Relaxed structures from a DFT study of the etch step (*N)2SiF2 + HCl(g) → (*N)SiClF2 + *NH (HCl breaking the Si-N back bond; once the site has reacted with 1 HF) on β-Si3N4(10-10) with 4.5 NH2 and 4.5 NH per nm²

They can include metastable forms, forms that only their symmetry keeps from distorting, and reference structures, such as a clean host or a free molecule. Many lattices were held, and may come from another functional. Learned potentials proposed many of the starting structures, and made any amorphous part.

A slab (1 Cl, 2 F, 30 H, 53 N and 36 Si atoms), relaxed in r2SCAN+rVV10 with the first 48 atoms held:
122
Lattice="11.5584 0 0 -1.5723 11.451 0 0 0 25" pbc="T T F"
H 10.96 0.42 6
H 8.77 2.33 6
H 6.58 4.23 6
H 4.39 6.14 6
H 2.2 8.05 6
H 0.01 9.96 6
H 4.84 0.96 7.16
H 2.65 2.87 7.16
H 0.46 4.78 7.16
H 9.83 6.69 7.16
H 7.64 8.6 7.16
H 5.45 10.5 7.16
Si 10.87 0.32 7.48
Si 8.68 2.23 7.48
Si 6.49 4.13 7.48
Si 4.31 6.04 7.48
Si 2.12 7.95 7.48
Si -0.07 9.86 7.48
N 5.23 0.48 7.96
N 9.25 0.66 7.98
N 3.04 2.39 7.96
N 7.06 2.57 7.98
N 0.86 4.29 7.96
N 4.87 4.48 7.98
N 10.23 6.2 7.96
N 2.68 6.39 7.98
N 8.04 8.11 7.96
N 0.49 8.3 7.98
N 5.85 10.02 7.96
N 9.86 10.21 7.98
N 0.35 1.51 8.18
N 9.72 3.42 8.18
N 7.54 5.33 8.18
N 5.35 7.24 8.18
N 3.16 9.15 8.18
N 0.97 11.05 8.18
Si 2 1.19 8.63
Si -0.19 3.1 8.63
Si 9.18 5 8.63
Si 6.99 6.91 8.63
Si 4.8 8.82 8.63
Si 2.61 10.73 8.63
Si 6.14 1.52 9
Si 3.95 3.42 9
Si 1.76 5.33 9
Si -0.43 7.24 9
Si 8.94 9.15 9
Si 6.75 11.06 9
N 7.256 0.607 9.939
N 5.065 2.508 9.943
N 2.881 4.418 9.938
N 0.685 6.308 9.924
N 10.053 8.23 9.931
N 7.867 10.141 9.944
N 2.116 1.266 10.369
N -0.064 3.191 10.366
N 9.305 5.117 10.366
N 7.089 7.009 10.366
N 4.882 8.901 10.377
N 2.73 10.797 10.385
Si 3.277 0.417 11.326
Si 1.072 2.293 11.335
Si 10.441 4.206 11.322
Si 8.25 6.121 11.325
Si 6.056 8.017 11.34
Si 3.969 10.022 11.311
H 0.849 8.757 11.498
Si 3.04 4.595 11.649
Si 0.825 6.477 11.632
Si 7.451 0.827 11.652
Si 5.239 2.702 11.662
Si 10.186 8.401 11.651
Si 8.026 10.311 11.669
N 0.294 8.07 12.012
N 9.079 0.464 12.113
N 6.891 2.407 12.091
N 4.677 4.282 12.123
N 2.484 6.215 12.056
N 9.695 10 12.095
N 4.202 1.493 12.276
N 1.997 3.393 12.279
N -0.196 5.292 12.279
N 9.172 7.199 12.298
N 6.984 9.099 12.284
N 4.845 11.088 12.281
N 0.216 1.271 12.447
N 9.578 3.195 12.43
N 7.37 5.117 12.428
N 5.147 7.007 12.436
N 0.868 10.845 12.486
N 3.213 9.081 12.753
Si 10.129 1.604 12.886
Si 7.94 3.535 12.89
Si 5.734 5.428 12.891
Si 3.516 7.26 12.93
Si -0.816 11.131 12.916
H 2.146 3.106 13.238
H 8.772 7.379 13.209
H 4.272 1.278 13.263
H -0.213 5.126 13.274
H 6.683 9.169 13.263
H 5 10.833 13.26
H 3.975 9.281 13.542
Si 1.855 9.964 13.553
F 1.135 8.971 14.549
F 2.599 10.979 14.514
N 10.041 1.301 14.576
N 7.843 3.225 14.575
N 5.647 5.141 14.586
N 3.267 6.917 14.58
N -0.847 10.986 14.62
H 2.311 6.761 14.87
H 9.104 1.34 14.961
H 6.948 3.493 14.976
H 4.72 5.333 14.957
Cl 5.271 9.397 14.987
H -0.578 10.105 15.034
H 9.828 11.3 15.014
H 8.587 3.616 15.139
H 6.301 5.702 15.125
H 10.659 1.856 15.157
H 3.756 7.521 15.238

A slab (1 Cl, 2 F, 30 H, 53 N and 36 Si atoms), relaxed in r2SCAN+rVV10 with the first 48 atoms held:
122
Lattice="11.5584 0 0 -1.5723 11.451 0 0 0 25" pbc="T T F"
H 10.96 0.42 6
H 8.77 2.33 6
H 6.58 4.23 6
H 4.39 6.14 6
H 2.2 8.05 6
H 0.01 9.96 6
H 4.84 0.96 7.16
H 2.65 2.87 7.16
H 0.46 4.78 7.16
H 9.83 6.69 7.16
H 7.64 8.6 7.16
H 5.45 10.5 7.16
Si 10.87 0.32 7.48
Si 8.68 2.23 7.48
Si 6.49 4.13 7.48
Si 4.31 6.04 7.48
Si 2.12 7.95 7.48
Si -0.07 9.86 7.48
N 5.23 0.48 7.96
N 9.25 0.66 7.98
N 3.04 2.39 7.96
N 7.06 2.57 7.98
N 0.86 4.29 7.96
N 4.87 4.48 7.98
N 10.23 6.2 7.96
N 2.68 6.39 7.98
N 8.04 8.11 7.96
N 0.49 8.3 7.98
N 5.85 10.02 7.96
N 9.86 10.21 7.98
N 0.35 1.51 8.18
N 9.72 3.42 8.18
N 7.54 5.33 8.18
N 5.35 7.24 8.18
N 3.16 9.15 8.18
N 0.97 11.05 8.18
Si 2 1.19 8.63
Si -0.19 3.1 8.63
Si 9.18 5 8.63
Si 6.99 6.91 8.63
Si 4.8 8.82 8.63
Si 2.61 10.73 8.63
Si 6.14 1.52 9
Si 3.95 3.42 9
Si 1.76 5.33 9
Si -0.43 7.24 9
Si 8.94 9.15 9
Si 6.75 11.06 9
N 7.261 0.609 9.94
N 5.075 2.519 9.932
N 2.873 4.407 9.944
N 0.691 6.325 9.943
N 10.049 8.228 9.934
N 7.857 10.141 9.942
N 2.112 1.235 10.384
N -0.059 3.193 10.36
N 9.3 5.093 10.366
N 7.105 6.999 10.368
N 4.913 8.896 10.355
N 2.695 10.802 10.382
Si 1.072 2.289 11.313
Si 10.436 4.192 11.316
Si 8.234 6.093 11.323
Si 6.037 7.992 11.329
Si 3.891 9.928 11.309
Si 3.293 0.407 11.38
Si 5.244 2.701 11.643
Si 10.187 8.352 11.65
Si 7.402 0.776 11.659
Si 3.028 4.565 11.665
Si 0.833 6.468 11.67
Si 7.987 10.294 11.652
N 9.661 9.965 12.042
N 6.877 2.366 12.101
N 4.673 4.265 12.115
N 2.477 6.147 12.12
H 0.917 8.762 12.092
N 9.035 0.425 12.159
N 0.232 8.01 12.162
N 4.8 11.025 12.246
N 4.223 1.511 12.276
N 1.98 3.356 12.307
N -0.212 5.263 12.306
N 9.153 7.165 12.307
N 6.975 9.076 12.277
N 0.14 1.272 12.377
N 9.556 3.176 12.414
N 7.366 5.075 12.427
N 5.173 6.97 12.436
N 3.138 8.9 12.457
Si -0.887 11.145 12.713
N 0.835 11.06 12.696
Si 10.085 1.598 12.867
Si 7.92 3.497 12.873
Si 5.73 5.399 12.887
Si 3.525 7.298 12.877
H 0.132 4.819 13.149
H 9.52 6.716 13.136
H 4.433 1.236 13.229
H 2.289 2.938 13.178
H 4.793 10.847 13.24
H 7.019 8.862 13.263
H 2.785 9.396 13.269
N -0.893 10.835 14.486
Si 1.004 11.044 14.464
N 10.131 1.346 14.589
N 7.828 3.163 14.564
N 5.623 5.121 14.588
N 3.295 7.07 14.575
H -1.188 9.891 14.712
H 2.327 6.951 14.85
H 6.893 3.308 14.938
H 0.052 0.047 14.959
H 9.208 1.43 15.008
H 10.722 2.035 15.049
H 4.727 5.424 14.964
Cl 3.125 11.244 14.951
F 2.34 1.05 15.143
H 8.48 3.682 15.143
H 6.353 5.572 15.128
F 1.085 9.552 15.104
H 3.707 7.77 15.183

A slab (1 Cl, 2 F, 30 H, 53 N and 36 Si atoms), relaxed in r2SCAN+rVV10 with the first 48 atoms held:
122
Lattice="11.5584 0 0 -1.5723 11.451 0 0 0 25" pbc="T T F"
H 10.96 0.42 6
H 8.77 2.33 6
H 6.58 4.23 6
H 4.39 6.14 6
H 2.2 8.05 6
H 0.01 9.96 6
H 4.84 0.96 7.16
H 2.65 2.87 7.16
H 0.46 4.78 7.16
H 9.83 6.69 7.16
H 7.64 8.6 7.16
H 5.45 10.5 7.16
Si 10.87 0.32 7.48
Si 8.68 2.23 7.48
Si 6.49 4.13 7.48
Si 4.31 6.04 7.48
Si 2.12 7.95 7.48
Si -0.07 9.86 7.48
N 5.23 0.48 7.96
N 9.25 0.66 7.98
N 3.04 2.39 7.96
N 7.06 2.57 7.98
N 0.86 4.29 7.96
N 4.87 4.48 7.98
N 10.23 6.2 7.96
N 2.68 6.39 7.98
N 8.04 8.11 7.96
N 0.49 8.3 7.98
N 5.85 10.02 7.96
N 9.86 10.21 7.98
N 0.35 1.51 8.18
N 9.72 3.42 8.18
N 7.54 5.33 8.18
N 5.35 7.24 8.18
N 3.16 9.15 8.18
N 0.97 11.05 8.18
Si 2 1.19 8.63
Si -0.19 3.1 8.63
Si 9.18 5 8.63
Si 6.99 6.91 8.63
Si 4.8 8.82 8.63
Si 2.61 10.73 8.63
Si 6.14 1.52 9
Si 3.95 3.42 9
Si 1.76 5.33 9
Si -0.43 7.24 9
Si 8.94 9.15 9
Si 6.75 11.06 9
N 7.257 0.61 9.94
N 5.068 2.513 9.943
N 2.88 4.418 9.943
N 0.688 6.314 9.928
N 10.04 8.227 9.934
N 7.866 10.142 9.946
N 2.115 1.256 10.37
N -0.065 3.177 10.369
N 9.304 5.093 10.367
N 7.102 6.997 10.368
N 4.905 8.892 10.366
N 2.74 10.818 10.368
Si 3.278 0.401 11.322
Si 1.066 2.271 11.333
Si 10.435 4.185 11.324
Si 8.243 6.096 11.323
Si 6.057 8.007 11.331
Si 3.909 9.943 11.315
H 0.841 8.718 11.54
Si 0.822 6.455 11.646
Si 7.421 0.782 11.658
Si 5.23 2.691 11.661
Si 3.029 4.582 11.662
Si 10.173 8.383 11.653
Si 8.034 10.309 11.666
N 0.261 8.036 12.029
N 9.056 0.442 12.125
N 6.871 2.367 12.11
N 4.669 4.269 12.13
N 2.474 6.179 12.105
N 9.694 9.988 12.106
N 4.189 1.488 12.277
N 1.979 3.375 12.294
N -0.211 5.268 12.309
N 9.156 7.177 12.294
N 6.982 9.101 12.276
N 4.812 11.028 12.277
N 0.205 1.245 12.44
N 9.566 3.163 12.421
N 7.365 5.085 12.425
N 5.159 7.007 12.442
N 3.058 8.978 12.522
N 0.883 10.845 12.508
Si 10.122 1.577 12.882
Si 7.93 3.5 12.879
Si 5.727 5.418 12.884
Si 3.509 7.33 12.884
Si -0.801 11.115 12.924
H 0.136 4.824 13.15
H 4.305 1.234 13.25
H 2.241 3 13.198
H 9.316 6.878 13.246
H 5.076 10.661 13.183
H 7.024 8.895 13.266
Si 1.91 9.849 13.448
F 1.151 8.945 14.516
F 2.724 10.811 14.475
N 10.035 1.282 14.577
N 7.838 3.205 14.575
N 5.64 5.136 14.587
N 3.338 7.021 14.573
N -0.845 10.982 14.632
H 2.388 6.947 14.913
H 9.111 1.446 14.965
H 6.931 3.456 14.962
H 4.728 5.391 14.961
H 9.805 11.198 15.028
H 10.72 1.776 15.139
H 8.561 3.654 15.127
H 6.342 5.637 15.122
H -0.46 10.149 15.052
H 3.872 7.609 15.203
H 4.253 10.32 15.315
Cl 5.399 9.859 15.708

A slab (1 Cl, 2 F, 30 H, 53 N and 36 Si atoms), relaxed in r2SCAN+rVV10 with the first 48 atoms held:
122
Lattice="11.5584 0 0 -1.5723 11.451 0 0 0 25" pbc="T T F"
H 10.96 0.42 6
H 8.77 2.33 6
H 6.58 4.23 6
H 4.39 6.14 6
H 2.2 8.05 6
H 0.01 9.96 6
H 4.84 0.96 7.16
H 2.65 2.87 7.16
H 0.46 4.78 7.16
H 9.83 6.69 7.16
H 7.64 8.6 7.16
H 5.45 10.5 7.16
Si 10.87 0.32 7.48
Si 8.68 2.23 7.48
Si 6.49 4.13 7.48
Si 4.31 6.04 7.48
Si 2.12 7.95 7.48
Si -0.07 9.86 7.48
N 5.23 0.48 7.96
N 9.25 0.66 7.98
N 3.04 2.39 7.96
N 7.06 2.57 7.98
N 0.86 4.29 7.96
N 4.87 4.48 7.98
N 10.23 6.2 7.96
N 2.68 6.39 7.98
N 8.04 8.11 7.96
N 0.49 8.3 7.98
N 5.85 10.02 7.96
N 9.86 10.21 7.98
N 0.35 1.51 8.18
N 9.72 3.42 8.18
N 7.54 5.33 8.18
N 5.35 7.24 8.18
N 3.16 9.15 8.18
N 0.97 11.05 8.18
Si 2 1.19 8.63
Si -0.19 3.1 8.63
Si 9.18 5 8.63
Si 6.99 6.91 8.63
Si 4.8 8.82 8.63
Si 2.61 10.73 8.63
Si 6.14 1.52 9
Si 3.95 3.42 9
Si 1.76 5.33 9
Si -0.43 7.24 9
Si 8.94 9.15 9
Si 6.75 11.06 9
N 7.263 0.612 9.928
N 5.066 2.514 9.939
N 2.884 4.415 9.943
N 0.686 6.319 9.94
N 10.051 8.233 9.947
N 7.855 10.135 9.95
N 2.115 1.276 10.356
N -0.073 3.175 10.366
N 9.297 5.087 10.363
N 7.113 7.001 10.361
N 4.88 8.885 10.376
N 2.736 10.794 10.378
Si 3.264 0.397 11.306
Si 1.048 2.258 11.331
Si 10.423 4.174 11.319
Si 8.239 6.09 11.317
Si 6.061 8.009 11.311
Si 3.903 9.955 11.363
Si 7.437 0.783 11.635
Si 5.222 2.654 11.657
Si 3.024 4.538 11.659
Si 0.804 6.46 11.662
Si 10.175 8.371 11.677
Si 8.003 10.306 11.672
N 9.057 0.448 12.134
N 6.866 2.351 12.081
N 2.473 6.147 12.079
H 0.867 8.788 12.072
N 9.638 9.959 12.133
N 4.664 4.224 12.163
N 0.229 7.997 12.17
N 4.197 1.455 12.279
N 1.975 3.348 12.298
N -0.216 5.248 12.297
N 9.139 7.163 12.301
N 6.956 9.094 12.282
N 4.841 11.047 12.268
N 0.156 1.251 12.427
N 9.532 3.176 12.419
N 7.361 5.07 12.42
N 5.187 6.95 12.386
N 0.761 10.933 12.415
Si 3.549 7.286 12.73
N 3.226 8.965 12.657
Si 7.894 3.488 12.848
Si 10.1 1.613 12.917
Si 5.723 5.394 12.873
Si -0.869 11.115 12.865
H 4.436 1.068 13.183
H 2.259 2.95 13.184
H 0.03 4.864 13.2
H 9.399 6.788 13.203
H 1.298 10.648 13.224
H 5.098 10.723 13.191
H 7.02 8.864 13.265
Si 3.127 9.263 14.394
F 2.941 10.903 14.369
N 7.596 3.218 14.526
N 3.273 7.328 14.507
N 10.109 1.513 14.629
N 5.482 5.402 14.596
N -0.966 10.834 14.569
H 7.193 2.331 14.791
H 2.392 6.908 14.791
H -1.198 9.886 14.836
H 10.725 0.776 14.972
H 5.687 4.5 15.016
H 6.116 6.062 15.044
H 4.024 6.856 15.017
H 9.227 1.481 15.115
H -0.185 11.143 15.137
H 8.251 3.541 15.225
F 1.712 9.106 15.168
Cl 4.943 9.446 15.469

A slab (1 Cl, 2 F, 30 H, 53 N and 36 Si atoms), relaxed in r2SCAN+rVV10 with the first 48 atoms held:
122
Lattice="11.5584 0 0 -1.5723 11.451 0 0 0 25" pbc="T T F"
H 10.96 0.42 6
H 8.77 2.33 6
H 6.58 4.23 6
H 4.39 6.14 6
H 2.2 8.05 6
H 0.01 9.96 6
H 4.84 0.96 7.16
H 2.65 2.87 7.16
H 0.46 4.78 7.16
H 9.83 6.69 7.16
H 7.64 8.6 7.16
H 5.45 10.5 7.16
Si 10.87 0.32 7.48
Si 8.68 2.23 7.48
Si 6.49 4.13 7.48
Si 4.31 6.04 7.48
Si 2.12 7.95 7.48
Si -0.07 9.86 7.48
N 5.23 0.48 7.96
N 9.25 0.66 7.98
N 3.04 2.39 7.96
N 7.06 2.57 7.98
N 0.86 4.29 7.96
N 4.87 4.48 7.98
N 10.23 6.2 7.96
N 2.68 6.39 7.98
N 8.04 8.11 7.96
N 0.49 8.3 7.98
N 5.85 10.02 7.96
N 9.86 10.21 7.98
N 0.35 1.51 8.18
N 9.72 3.42 8.18
N 7.54 5.33 8.18
N 5.35 7.24 8.18
N 3.16 9.15 8.18
N 0.97 11.05 8.18
Si 2 1.19 8.63
Si -0.19 3.1 8.63
Si 9.18 5 8.63
Si 6.99 6.91 8.63
Si 4.8 8.82 8.63
Si 2.61 10.73 8.63
Si 6.14 1.52 9
Si 3.95 3.42 9
Si 1.76 5.33 9
Si -0.43 7.24 9
Si 8.94 9.15 9
Si 6.75 11.06 9
N 7.259 0.614 9.929
N 5.068 2.514 9.938
N 2.882 4.415 9.94
N 0.688 6.321 9.94
N 10.051 8.234 9.948
N 7.853 10.133 9.947
N 2.12 1.273 10.355
N -0.068 3.178 10.366
N 9.299 5.083 10.367
N 7.115 6.995 10.361
N 4.884 8.88 10.378
N 2.736 10.789 10.379
Si 3.258 0.383 11.31
Si 1.049 2.253 11.326
Si 10.431 4.175 11.322
Si 8.246 6.093 11.321
Si 6.067 8.006 11.313
Si 3.903 9.949 11.363
Si 7.427 0.785 11.637
Si 5.218 2.648 11.653
Si 3.014 4.536 11.653
Si 0.806 6.471 11.661
Si 10.179 8.387 11.681
Si 8.01 10.304 11.669
N 9.046 0.447 12.113
N 6.862 2.358 12.097
N 4.652 4.218 12.145
N 2.475 6.146 12.083
H 0.867 8.804 12.097
N 9.648 9.979 12.126
N 0.233 8.005 12.168
N 4.193 1.45 12.283
N 1.974 3.342 12.304
N -0.206 5.25 12.298
N 9.145 7.17 12.299
N 6.959 9.094 12.284
N 4.831 11.049 12.271
N 0.157 1.247 12.411
N 9.552 3.169 12.433
N 7.368 5.07 12.433
N 5.199 6.935 12.389
N 0.774 10.913 12.431
Si 3.562 7.278 12.731
N 3.239 8.955 12.66
Si 10.103 1.577 12.886
Si 7.915 3.482 12.86
Si 5.723 5.369 12.854
Si -0.852 11.125 12.905
H 2.337 2.88 13.131
H 4.476 1.035 13.162
H 0.082 4.843 13.178
H 9.381 6.822 13.218
H 5.102 10.724 13.19
H 7.056 8.843 13.26
H 1.325 10.769 13.271
Si 3.137 9.259 14.392
F 2.918 10.893 14.367
N 7.779 3.129 14.543
N 3.319 7.321 14.513
N 10.083 1.241 14.569
N 5.452 5.259 14.571
N -0.772 10.934 14.61
H 2.463 6.881 14.835
H 6.879 2.866 14.914
H 5.08 4.381 14.907
H 4.106 6.893 15.005
H -0.085 10.275 14.957
H 9.227 1.471 15.055
H 10.897 1.525 15.098
H 9.914 10.844 15.11
H 8.298 3.676 15.217
H 6.221 5.538 15.168
F 1.721 9.068 15.164
Cl 4.934 9.476 15.481

A slab (1 Cl, 2 F, 30 H, 53 N and 36 Si atoms), relaxed in r2SCAN+rVV10 with the first 48 atoms held:
122
Lattice="11.5584 0 0 -1.5723 11.451 0 0 0 25" pbc="T T F"
H 10.96 0.42 6
H 8.77 2.33 6
H 6.58 4.23 6
H 4.39 6.14 6
H 2.2 8.05 6
H 0.01 9.96 6
H 4.84 0.96 7.16
H 2.65 2.87 7.16
H 0.46 4.78 7.16
H 9.83 6.69 7.16
H 7.64 8.6 7.16
H 5.45 10.5 7.16
Si 10.87 0.32 7.48
Si 8.68 2.23 7.48
Si 6.49 4.13 7.48
Si 4.31 6.04 7.48
Si 2.12 7.95 7.48
Si -0.07 9.86 7.48
N 5.23 0.48 7.96
N 9.25 0.66 7.98
N 3.04 2.39 7.96
N 7.06 2.57 7.98
N 0.86 4.29 7.96
N 4.87 4.48 7.98
N 10.23 6.2 7.96
N 2.68 6.39 7.98
N 8.04 8.11 7.96
N 0.49 8.3 7.98
N 5.85 10.02 7.96
N 9.86 10.21 7.98
N 0.35 1.51 8.18
N 9.72 3.42 8.18
N 7.54 5.33 8.18
N 5.35 7.24 8.18
N 3.16 9.15 8.18
N 0.97 11.05 8.18
Si 2 1.19 8.63
Si -0.19 3.1 8.63
Si 9.18 5 8.63
Si 6.99 6.91 8.63
Si 4.8 8.82 8.63
Si 2.61 10.73 8.63
Si 6.14 1.52 9
Si 3.95 3.42 9
Si 1.76 5.33 9
Si -0.43 7.24 9
Si 8.94 9.15 9
Si 6.75 11.06 9
N 7.261 0.61 9.939
N 5.075 2.519 9.931
N 2.872 4.406 9.944
N 0.69 6.324 9.943
N 10.049 8.228 9.934
N 7.857 10.142 9.941
N 2.113 1.232 10.384
N -0.059 3.191 10.361
N 9.301 5.091 10.366
N 7.105 6.994 10.367
N 4.916 8.894 10.356
N 2.699 10.8 10.383
Si 1.072 2.285 11.313
Si 10.436 4.189 11.316
Si 8.233 6.089 11.322
Si 6.037 7.987 11.33
Si 3.893 9.925 11.31
Si 3.293 0.403 11.381
Si 5.242 2.697 11.643
Si 7.403 0.774 11.657
Si 3.027 4.563 11.664
Si 0.833 6.467 11.67
Si 10.185 8.349 11.651
Si 7.986 10.291 11.652
N 9.658 9.961 12.048
N 6.877 2.364 12.1
N 4.671 4.261 12.114
N 2.476 6.145 12.117
H 0.915 8.76 12.098
N 9.035 0.423 12.156
N 0.23 8.006 12.163
N 4.805 11.02 12.246
N 4.224 1.506 12.277
N 1.98 3.353 12.307
N -0.212 5.26 12.307
N 9.151 7.161 12.311
N 6.976 9.07 12.282
N 0.14 1.268 12.376
N 9.556 3.172 12.414
N 7.366 5.071 12.427
N 5.174 6.963 12.436
N 3.141 8.896 12.459
Si -0.887 11.142 12.715
N 0.835 11.054 12.695
Si 10.084 1.594 12.866
Si 7.921 3.493 12.873
Si 5.729 5.392 12.885
Si 3.527 7.293 12.877
H 0.143 4.809 13.141
H 9.547 6.691 13.116
H 4.455 1.214 13.221
H 2.298 2.93 13.173
H 7.127 8.773 13.236
H 4.871 10.787 13.227
H 2.807 9.396 13.277
N -0.891 10.837 14.489
Si 1.01 11.039 14.463
N 10.126 1.339 14.588
N 7.83 3.159 14.564
N 5.624 5.111 14.585
N 3.295 7.061 14.574
H -1.189 9.895 14.721
H 6.897 3.314 14.938
H 2.324 6.974 14.85
Cl 3.13 11.227 14.941
H 0.059 0.052 14.961
H 9.2 1.415 15.002
H 4.718 5.386 14.96
F 2.351 1.046 15.141
H 10.708 2.032 15.053
H 8.488 3.672 15.14
H 6.339 5.583 15.128
F 1.082 9.547 15.104
H 3.731 7.742 15.186

A slab (1 Cl, 2 F, 30 H, 53 N and 36 Si atoms), relaxed in r2SCAN+rVV10 with the first 48 atoms held:
122
Lattice="11.5584 0 0 -1.5723 11.451 0 0 0 25" pbc="T T F"
H 10.96 0.42 6
H 8.77 2.33 6
H 6.58 4.23 6
H 4.39 6.14 6
H 2.2 8.05 6
H 0.01 9.96 6
H 4.84 0.96 7.16
H 2.65 2.87 7.16
H 0.46 4.78 7.16
H 9.83 6.69 7.16
H 7.64 8.6 7.16
H 5.45 10.5 7.16
Si 10.87 0.32 7.48
Si 8.68 2.23 7.48
Si 6.49 4.13 7.48
Si 4.31 6.04 7.48
Si 2.12 7.95 7.48
Si -0.07 9.86 7.48
N 5.23 0.48 7.96
N 9.25 0.66 7.98
N 3.04 2.39 7.96
N 7.06 2.57 7.98
N 0.86 4.29 7.96
N 4.87 4.48 7.98
N 10.23 6.2 7.96
N 2.68 6.39 7.98
N 8.04 8.11 7.96
N 0.49 8.3 7.98
N 5.85 10.02 7.96
N 9.86 10.21 7.98
N 0.35 1.51 8.18
N 9.72 3.42 8.18
N 7.54 5.33 8.18
N 5.35 7.24 8.18
N 3.16 9.15 8.18
N 0.97 11.05 8.18
Si 2 1.19 8.63
Si -0.19 3.1 8.63
Si 9.18 5 8.63
Si 6.99 6.91 8.63
Si 4.8 8.82 8.63
Si 2.61 10.73 8.63
Si 6.14 1.52 9
Si 3.95 3.42 9
Si 1.76 5.33 9
Si -0.43 7.24 9
Si 8.94 9.15 9
Si 6.75 11.06 9
N 7.261 0.609 9.94
N 5.075 2.519 9.932
N 2.873 4.407 9.943
N 0.691 6.325 9.943
N 10.049 8.228 9.934
N 7.857 10.142 9.941
N 2.113 1.234 10.384
N -0.058 3.193 10.361
N 9.301 5.093 10.366
N 7.104 6.996 10.368
N 4.914 8.894 10.356
N 2.697 10.801 10.383
Si 1.073 2.288 11.313
Si 10.437 4.192 11.316
Si 8.234 6.092 11.323
Si 6.037 7.989 11.33
Si 3.892 9.926 11.31
Si 3.293 0.405 11.381
Si 5.244 2.699 11.642
Si 7.403 0.775 11.658
Si 3.028 4.565 11.664
Si 0.833 6.468 11.669
Si 10.188 8.351 11.651
Si 7.987 10.293 11.652
N 9.66 9.964 12.045
N 6.878 2.366 12.1
N 4.673 4.264 12.113
N 2.478 6.147 12.116
H 0.918 8.761 12.092
N 9.036 0.425 12.157
N 0.232 8.009 12.162
N 4.803 11.023 12.246
N 4.224 1.51 12.276
N 1.981 3.356 12.308
N -0.21 5.261 12.309
N 9.154 7.163 12.307
N 6.975 9.074 12.278
N 0.141 1.271 12.376
N 9.556 3.174 12.413
N 7.368 5.075 12.429
N 5.174 6.967 12.439
N 3.141 8.898 12.459
Si -0.886 11.145 12.714
N 0.836 11.057 12.697
Si 10.085 1.597 12.865
Si 7.922 3.496 12.874
Si 5.73 5.395 12.886
Si 3.526 7.295 12.878
H 0.151 4.805 13.138
H 9.523 6.712 13.135
H 4.448 1.224 13.224
H 2.297 2.933 13.174
H 4.834 10.815 13.234
H 7.062 8.827 13.254
H 2.794 9.395 13.273
N -0.892 10.84 14.488
Si 1.009 11.044 14.465
N 10.129 1.344 14.588
N 7.831 3.161 14.564
N 5.62 5.108 14.585
N 3.29 7.06 14.574
H -1.19 9.898 14.718
H 2.318 6.971 14.846
H 6.898 3.316 14.938
Cl 3.129 11.237 14.945
H 0.054 0.055 14.957
H 9.203 1.419 15.002
H 4.71 5.373 14.957
F 2.348 1.051 15.141
H 10.71 2.038 15.052
H 8.488 3.675 15.141
H 6.327 5.587 15.133
F 1.083 9.553 15.109
H 3.723 7.741 15.189

A slab (1 Cl, 2 F, 30 H, 53 N and 36 Si atoms), relaxed in r2SCAN+rVV10 with the first 48 atoms held:
122
Lattice="11.5584 0 0 -1.5723 11.451 0 0 0 25" pbc="T T F"
H 10.96 0.42 6
H 8.77 2.33 6
H 6.58 4.23 6
H 4.39 6.14 6
H 2.2 8.05 6
H 0.01 9.96 6
H 4.84 0.96 7.16
H 2.65 2.87 7.16
H 0.46 4.78 7.16
H 9.83 6.69 7.16
H 7.64 8.6 7.16
H 5.45 10.5 7.16
Si 10.87 0.32 7.48
Si 8.68 2.23 7.48
Si 6.49 4.13 7.48
Si 4.31 6.04 7.48
Si 2.12 7.95 7.48
Si -0.07 9.86 7.48
N 5.23 0.48 7.96
N 9.25 0.66 7.98
N 3.04 2.39 7.96
N 7.06 2.57 7.98
N 0.86 4.29 7.96
N 4.87 4.48 7.98
N 10.23 6.2 7.96
N 2.68 6.39 7.98
N 8.04 8.11 7.96
N 0.49 8.3 7.98
N 5.85 10.02 7.96
N 9.86 10.21 7.98
N 0.35 1.51 8.18
N 9.72 3.42 8.18
N 7.54 5.33 8.18
N 5.35 7.24 8.18
N 3.16 9.15 8.18
N 0.97 11.05 8.18
Si 2 1.19 8.63
Si -0.19 3.1 8.63
Si 9.18 5 8.63
Si 6.99 6.91 8.63
Si 4.8 8.82 8.63
Si 2.61 10.73 8.63
Si 6.14 1.52 9
Si 3.95 3.42 9
Si 1.76 5.33 9
Si -0.43 7.24 9
Si 8.94 9.15 9
Si 6.75 11.06 9
N 7.261 0.604 9.944
N 5.07 2.507 9.947
N 2.879 4.415 9.942
N 0.686 6.313 9.931
N 10.041 8.232 9.938
N 7.873 10.145 9.951
N 2.108 1.259 10.36
N -0.074 3.188 10.359
N 9.296 5.097 10.366
N 7.095 7.002 10.37
N 4.904 8.906 10.369
N 2.734 10.83 10.365
Si 3.292 0.431 11.312
Si 1.077 2.303 11.311
Si 10.431 4.193 11.319
Si 8.229 6.092 11.325
Si 6.044 8.007 11.338
Si 3.9 9.949 11.318
H 0.845 8.708 11.563
Si 7.414 0.784 11.664
Si 5.224 2.692 11.671
Si 3.022 4.574 11.668
Si 0.822 6.445 11.651
Si 10.171 8.357 11.657
Si 8.015 10.306 11.67
N 0.254 8.025 12.039
N 9.053 0.438 12.141
N 6.871 2.367 12.111
N 4.667 4.273 12.123
N 2.472 6.175 12.105
N 9.681 9.965 12.143
N 4.185 1.495 12.291
N 1.972 3.379 12.282
N -0.221 5.267 12.316
N 9.15 7.166 12.3
N 6.987 9.09 12.277
N 4.809 11.03 12.271
N 0.19 1.242 12.371
N 9.56 3.167 12.411
N 7.356 5.089 12.436
N 5.148 7.015 12.454
N 3.032 8.982 12.509
N 0.882 10.868 12.497
Si -0.793 11.136 12.774
Si 10.121 1.591 12.859
Si 7.923 3.501 12.882
Si 5.712 5.417 12.895
Si 3.489 7.336 12.889
H 0.115 4.824 13.163
H 9.348 6.83 13.232
H 3.895 1.564 13.264
H 2.042 3.108 13.274
H 6.933 8.965 13.279
H 4.639 11.012 13.268
Si 1.922 9.878 13.459
F 1.065 9.036 14.508
F 2.761 10.803 14.453
N 10.129 1.314 14.573
N 7.863 3.176 14.574
N 5.624 5.09 14.581
N 3.276 7.043 14.565
N -0.9 11.056 14.594
H 2.368 6.741 14.886
H 9.688 11.339 14.856
H 1.277 0.412 14.97
H 9.218 1.493 14.99
H 6.945 3.367 14.969
H 4.688 5.164 14.967
H -0.618 10.171 15.007
H 10.824 1.892 15.05
H 8.556 3.669 15.128
H 6.253 5.627 15.167
Cl 2.022 2.202 15.281
H 3.717 7.633 15.257
